* triclinic Cd2Hg2Se3Te (space group P1, triclinic), silver at the mercury position (next to 2 Se and 2 Te), site fraction 1/8: DFT (PBEsol) substitution energy 0.67 eV
* caesium silver bismuth chloride double perovskite (space group Fm-3m, cubic), potassium at the silver position, site fraction 1/4: DFT (PBEsol) (remark: doubtful) substitution energy -2.75 eV
* monoclinic Ga3Al3As2Sb4 (space group Pm, monoclinic), neutral vacancy on the aluminum sublattice (site 3 of 3), 24-site supercell, all Δμ = 0 relative to the elemental phases: SevenNet-l3i5 (machine-learned potential) defect formation energy 1.52 eV
* Fe2PtNi (space group R-3m), (10-10) surface, 6.8 Å film: DFT (r2SCAN) (remark: doubtful: it includes the strain energy of another functional's geometry) surface energy 1.95 J/m2
* cubic Pt4SeS3 (space group Pm-3m, cubic): SevenNet-l3i5 (machine-learned potential) energy of formation 0.12 eV/atom
* tetragonal Mg2AgAlTe4 (space group I-42m, tetragonal): DFT (r2SCAN) lattice constant a 6.432 Å, lattice constant c 12.48 Å
* monoclinic Sc3Rh7P4 (space group C2/m, monoclinic), neutral vacancy on the scandium sublattice (14-fold site), 28-site supercell, all Δμ = 0 relative to the elemental phases: hybrid DFT (HSE06) (remark: doubtful: it includes the strain energy of another functional's geometry) defect formation energy 4.14 eV
* (11-20) monoclinic BeZnS2 surface (space group Cm, monoclinic), 7.2 Å slab: DFT (PBEsol) calculated band gap 3.03 eV
* SrAl2S4 (space group Cccm), neutral O interstitial, 28-atom cell: DFT (r2SCAN) calculated widest gap near the Fermi level 3.435 eV, calculated gap between filled and empty levels 3.435 eV
* tetragonal Mg2AgInSe4 (space group I-42m, tetragonal): PET-MAD-S 1.6 (machine-learned potential) energy of formation -0.99 eV/atom
* tetragonal Ti8Fe6IrRh (space group I4/mmm, tetragonal): DFT (PBEsol) energy of mixing from Ti4Fe3Rh and Ti4Fe3Ir in the P4/mmm structure -1.651 meV/atom, Poisson's ratio (Hill average) 0.332, longitudinal speed of sound in a polycrystal 6.245 km/s, transverse speed of sound in a polycrystal 3.130 km/s, elastic Debye temperature 445.0 K
* (110) tetragonal Hf2ZrNi surface (space group P4/mmm, tetragonal), 8.9 Å slab: r2SCAN+rVV10 work function 3.90 eV
* orthorhombic Hg3Se2Te (space group Pmm2, orthorhombic), antimony at the tellurium position, site fraction 1/4: DFT (r2SCAN) substitution energy 1.00 eV
* monoclinic KRb5Au2Br4 (space group C2/m, monoclinic): MACE-MPA-0 (machine-learned potential) shear modulus (Hill average) 6.65 GPa, Young's modulus (Hill average) 16.98 GPa, highest zone-centre vibration of the computed cell 109.9 cm⁻¹, energy of mixing from Rb3AuBr2 and K3AuBr2 in the Immm structure 1.044 meV/atom, Poisson's ratio (Hill average) 0.277, longitudinal speed of sound in a polycrystal 2.344 km/s
* BaAuSn, film, in (100) orientation,, ~10 Å thick, indexed on the ordered crystal's axes, outermost Sn replaced by Pb: hybrid DFT (HSE06) calculated band gap 0.00 eV
* LaYAgAl (space group P4mm), Pb substituting for Al, 1 in 8: DFT (r2SCAN) lattice constant a 3.640 Å, lattice constant c 7.814 Å, mean distance from the doped site to its 13 nearest neighbours 3.434 Å, change in volume per atom 1.117 %